Simulation summary

Compound	Space group	Case	Method	Remark	Result
IrLaSbO$_{6}$	P312	-	r2SCAN	-	net spin moment 0.11 μB/atom
Sr2Rh4NiSn3	P-4m2	-	MACE-MPA-0 (machine-learned potential)	without LO-TO splitting	ω$_{max}$(Γ) 200 1/cm
Al$_{3}$RhZn$_{2}$	R$\bar{3}$m	external pressure of 10 GPa	PBEsol	-	C$_{33}$ 292.1 GPa; C$_{44}$ 70.24 GPa; Poisson's ratio (Voigt–Reuss–Hill average) 0.314; longitudinal wave speed c$_{L}$ in a polycrystal 6.196 km s⁻¹; v$_{t}$ (polycrystal) 3.225 km s⁻¹; Debye temperature from elastic constants 443.9 K
AgPt$_{3}$Si$_{6}$	R$\bar{3}$m	-	MACE-MPA-0 (machine-learned potential)	-	mean atomic volume 16.8 Å3/atom
PNO2F6	C2/m	at 1 GPa	rev-vdW-DF2	doubtful	reciprocal of the direction-averaged inverse hole effective mass 7.965 m_0
Ag$_{3}$Sr	P6$_{3}$/mmc	-	MACE-MPA-0 (machine-learned potential)	-	mean atomic volume 25.4 Å3/atom
WMoSSe3	Pm	+1.6% uniaxial strain along [010]	PBE0@PBE	-	calculated E$_{g}$^dir 2.426 eV
Zn$_{3}$MgSTe$_{3}$	Amm2	-	HSE06	-	formation energy from the elements -0.71 eV per atom